Calculated properties

Formula; Method; Remark; Result
one Sn adatom on free-standing monolayer 1H-MoS₂ with a 21.8° pentagon-heptagon tilt boundary containing S-S bonds; r²SCAN+rVV10; "not checked against measurements; the top is a crossing of two electronic states; assumes that the spin changes freely"; cross-layer diffusion barrier starting at the landing site 1.81 eV
single Pt atom on S-deficient freestanding monolayer GaS, one S atom removed from the top surface; r²SCAN+rVV10; "not checked against measurements; the path crosses beside the opening; a trap on the path costs more to leave"; "crossing barrier from the upper face to the lower face, with the landed adatom as initial state 3.85 eV; activation energy for passing through the sheet from below, starting from the landing site 0.79 eV"
one Pd atom on free-standing monolayer 1H-MoS2 with one S vacancy in the upper face, at 4% biaxial tension; HSE06+rVV10 on r²SCAN+rVV10 geometries; "not checked against measurements; from below, a trap on the path costs more to leave"; "crossing barrier from the upper face to the lower face, with the landed adatom as initial state 3.08 eV; activation energy for passing through the sheet from below, starting from the landing site 1.04 eV"
isolated Y atom on a suspended pristine 1T-HfSe₂ monolayer; r²SCAN+rVV10; "not checked against measurements; may not be converged; assumes that the spin changes freely"; cross-layer diffusion barrier starting at the landing site 2.87 eV
one Mg atom on a suspended graphene membrane with two adjacent carbon atoms missing; r²SCAN+rVV10; "not checked against measurements; a trap on the path costs more to leave; leaving the opening costs more"; cross-layer diffusion barrier starting at the landing site 0.14 eV
one Al atom on free-standing monolayer GaSe with one Se vacancy in the upper face; RPBE on r²SCAN+rVV10 geometries; "not checked against measurements; may not be converged; a trap on the path costs more to leave; from below, a trap on the path costs more to leave"; "crossing barrier from the upper face to the lower face, with the landed adatom as initial state 1.19 eV; activation energy for passing through the sheet from below, starting from the landing site 1.19 eV"
single K atom on S-deficient freestanding monolayer 1H-MoS₂, one S atom removed from the top surface; RPBE on r²SCAN+rVV10 geometries; not checked against measurements; "crossing barrier from the upper face to the lower face, with the landed adatom as initial state 10.08 eV; activation energy for passing through the sheet from below, starting from the landing site 9.78 eV"
isolated Zn atom on a suspended pristine 1T-HfSe₂ monolayer; HSE06+rVV10 on r²SCAN+rVV10 geometries; "not checked against measurements; may not be converged"; cross-layer diffusion barrier starting at the landing site 2.82 eV
single Ag atom on unsupported pristine trigonal-prismatic (1H) monolayer MoS₂ at 2% equibiaxial tensile strain; RPBE on r²SCAN+rVV10 geometries; not checked against measurements; cross-layer diffusion barrier starting at the landing site 5.20 eV
Mn single atom on defective free-standing 1H-WSe₂ monolayer with one missing W atom; HSE06+rVV10 on r²SCAN+rVV10 geometries; "not checked against measurements; leaving the opening costs more"; "crossing barrier from the upper face to the lower face, with the landed adatom as initial state 0.05 eV; activation energy for passing through the sheet from below, starting from the landing site 0.04 eV; cross-layer diffusion barrier from the global-minimum site 0.01 eV"
single Ru atom on free-standing graphene with a divacancy co-doped by N and O alternating over its 4 rim sites; r²SCAN+rVV10; "not checked against measurements; the atom falls into the opening, which then holds it; leaving the opening costs more"; cross-layer diffusion barrier starting at the landing site 0.00 eV
one In atom on free-standing graphene with a four-atom hole (one C and its three neighbours) whose 6 rim atoms each carry one H; HSE06+rVV10 on r²SCAN+rVV10 geometries; not checked against measurements; cross-layer diffusion barrier starting at the landing site 2.48 eV
Hf adatom on a free-standing 1T-PtS₂ monolayer containing a single top-layer S vacancy; RPBE on r²SCAN+rVV10 geometries; "not checked against measurements; a trap on the path costs more to leave; from below, a trap on the path costs more to leave; assumes that the spin changes freely"; "crossing barrier from the upper face to the lower face, with the landed adatom as initial state 2.32 eV; activation energy for passing through the sheet from below, starting from the landing site 0.16 eV"
one Li atom on free-standing graphene with a four-atom hole (one C and its three neighbours); RPBE on r²SCAN+rVV10 geometries; "not checked against measurements; leaving the opening costs more"; cross-layer diffusion barrier starting at the landing site 0.13 eV
single Ga atom on freestanding 1H-phase MoS₂ monolayer with both S atoms removed from each of two neighbouring columns; r²SCAN+rVV10; "not checked against measurements; leaving the opening costs more"; cross-layer diffusion barrier starting at the landing site 1.17 eV
one Mo atom on free-standing monolayer GaSe with one Se vacancy in the upper face; rev-vdW-DF2 on r²SCAN+rVV10 geometries; "not checked against measurements; the top is a crossing of two electronic states; a trap on the path costs more to leave; from below, a trap on the path costs more to leave; leaving the opening costs more"; crossing barrier from the upper face to the lower face, with the landed adatom as initial state 1.56 eV
one Re atom on free-standing monolayer h-BN with a four-atom hole (one N and its three neighbours) whose 6 rim atoms are replaced by O; RPBE on r²SCAN+rVV10 geometries; not checked against measurements; cross-layer diffusion barrier starting at the landing site 2.01 eV
one Ti atom on free-standing pristine monolayer 1H-MoTe2; HSE06+rVV10 on r²SCAN+rVV10 geometries; "not checked against measurements; a trap on the path costs more to leave; assumes that the spin changes freely"; cross-layer diffusion barrier starting at the landing site 0.86 eV
one Fe atom on free-standing monolayer h-BN with a four-atom hole (one N and its three neighbours) whose 6 rim atoms each carry one H; rev-vdW-DF2 on r²SCAN+rVV10 geometries; not checked against measurements; cross-layer diffusion barrier starting at the landing site 0.67 eV
single Mn atom on free-standing graphene with a single C vacancy (biaxial tension, 4%); rev-vdW-DF2 on r²SCAN+rVV10 geometries; "not checked against measurements; leaving the opening costs more"; cross-layer diffusion barrier starting at the landing site 1.37 eV
single Pd atom on unsupported pristine trigonal-prismatic (1H) monolayer WSe₂ at 2% equibiaxial tensile strain; r²SCAN+rVV10; not checked against measurements; cross-layer diffusion barrier starting at the landing site 2.87 eV
single Ru adatom on suspended single-layer 1H-MoS₂ containing one S vacancy in its upper face, at 6% biaxial tension; RPBE on r²SCAN+rVV10 geometries; "not checked against measurements; assumes that the spin changes freely; leaving the opening costs more"; "crossing barrier from the upper face to the lower face, with the landed adatom as initial state 1.50 eV; activation energy for passing through the sheet from below, starting from the landing site 1.50 eV"
one Sb atom on free-standing monolayer 1H-MoS2 with three empty S columns about one ring; rev-vdW-DF2 on r²SCAN+rVV10 geometries; "not checked against measurements; leaving the opening costs more"; cross-layer diffusion barrier starting at the landing site 1.77 eV
one V adatom on free-standing monolayer 1H-MoS₂ with a 21.8° pentagon-heptagon tilt boundary containing Mo-Mo bonds; r²SCAN+rVV10; "not checked against measurements; leaving the opening costs more"; cross-layer diffusion barrier starting at the landing site 0.67 eV
one Co atom on free-standing nanoporous graphene with a F-terminated one-ring pore (6 C atoms removed, 6 rim atoms each bonded to one F); HSE06+rVV10 on r²SCAN+rVV10 geometries; "not checked against measurements; a trap on the path costs more to leave"; cross-layer diffusion barrier starting at the landing site 0.74 eV
one Cu atom on free-standing pristine monolayer 1T-ZrS2; HSE06+rVV10 on r²SCAN+rVV10 geometries; "not checked against measurements; may not be converged"; cross-layer diffusion barrier starting at the landing site 2.57 eV
single Ti atom on a pristine graphene monolayer without a substrate; rev-vdW-DF2 on r²SCAN+rVV10 geometries; "not checked against measurements; assumes that the spin changes freely"; cross-layer diffusion barrier starting at the landing site 6.29 eV
one Cu atom on free-standing pristine graphene, at 6% biaxial tension; rev-vdW-DF2 on r²SCAN+rVV10 geometries; not checked against measurements; cross-layer diffusion barrier starting at the landing site 4.74 eV
one Mo atom on free-standing monolayer 1T-ZrS2 with two S vacancies, one in each face and as close as they can be; r²SCAN+rVV10; "not checked against measurements; may not be converged; the empty opening is metastable; a trap on the path costs more to leave; assumes that the spin changes freely"; cross-layer diffusion barrier starting at the landing site 1.23 eV
one Ag atom on free-standing pristine monolayer 1T-TiS2; RPBE on r²SCAN+rVV10 geometries; not checked against measurements; cross-layer diffusion barrier starting at the landing site 2.82 eV
one Co atom on free-standing monolayer h-BN with a single B vacancy whose 3 rim atoms are replaced by O; HSE06+rVV10 on r²SCAN+rVV10 geometries; "not checked against measurements; assumes that the spin changes freely"; cross-layer diffusion barrier starting at the landing site 2.40 eV
isolated Cr atom on a suspended pristine GaSe monolayer; rev-vdW-DF2 on r²SCAN+rVV10 geometries; "not checked against measurements; a trap on the path costs more to leave"; cross-layer diffusion barrier starting at the landing site 0.52 eV